Computed values

## Ca3GaGe3 (Imm2)
r2SCAN results
remark: metallic, and in good metals electrons carry most of the heat
bulk over shear modulus: 1.43
longitudinal sound speed: 5.02 km/s
transverse sound speed: 3.02 km/s
mean sound speed: 3.34 km/s
Debye temperature: 346 K
minimum lattice thermal conductivity: 0.74 W/(m K)

## Sc2VAl3 (R-3m, No. 166)
r2SCAN results
unscreened plasma energy of free electrons: 2.63 eV
least unscreened plasma energy over polarisations: 1.22 eV
lowest plasmon: 15.49 eV
sunlight absorbed by an opaque piece: 44 %
daylight through a 10 nm film: 20 %
width of hyperbolic range: 0.00 eV

## C12H14Cl2N6O4 (P-1)
r2SCAN results
r2SCAN gap without the coupling: 2.60 eV

## Ta2MnFe3 (P63/mmc, No. 194)
r2SCAN results
interband ε2 (3 eV): 17
interband ε2 (5 eV): 11

## Na4LaCe3S8 (R-3m, No. 166)
r²SCAN shifted to the HSE06 gap results
refractive index at long wavelengths: 2.06
electronic permittivity: 4.25
refractive index at 589 nm: 2.12
birefringence at long wavelengths: 0.111
birefringence at 589 nm: 0.128
Abbe number: 22

## ZnFeSiO4·H2O (Cc, No. 9)
r²SCAN+U results
nearest neighbours (H–O): 0.99 Å
nearest neighbours (Si–O): 1.62 Å
nearest neighbours (Zn–O): 1.94 Å
nearest neighbours (Fe–O): 2.03 Å

## CaPdUSe3 (P21/m, No. 11)
r2SCAN results
states at Fermi level with spin-orbit coupling: 0.29 per eV per atom

## InGa2Sn4 (Cmmm)
r2SCAN results
electrons per atom (filled shells, Ga 4p): 2.1
band centre from the Fermi level (filled shells, Ga 4p): -3.77 eV
electrons per atom (filled shells, Sn 5s): 1.5
band centre from the Fermi level (filled shells, Sn 5s): -6.66 eV
electrons per atom (filled shells, Sn 5p): 2.3
band centre from the Fermi level (filled shells, Sn 5p): -3.05 eV

## CsPuI6 (P-1)
r²SCAN+U results
sizes of spin moments (with spin-orbit coupling, Pu): 4.20 μB

## LiMnVF6 (P321)
r²SCAN+U results
electron density of states mass: 21 m_e
effective density of conduction states at 300 K: 2.4e+21 per cm³
distance to the next conduction band of its spin: 0.00 eV
distance to the conduction bottom of the other spin: 1.27 eV
hole density of states mass: 23 m_e
effective density of valence states at 300 K: 2.8e+21 per cm³

## Y4Pd3Ga16 (P4/mmm, No. 123)
r2SCAN results
interband ε2 (0.5 eV): 47
interband ε2 (0.75 eV): 40
interband ε2 (1 eV): 43
interband ε2 (1.25 eV): 42
interband ε2 (1.5 eV): 42
interband ε2 (2 eV): 31

## RhSnF6 (P-1, No. 2)
r2SCAN results
magnetisation: 0.11 T